Simulation summary

With RPBE, we obtain for a nanosheet of Bi4Te3Se3 an ionization energy of 5.30 eV.
Calculations on a sheet of WS2 with r2SCAN yield an ionization energy of 5.91 eV.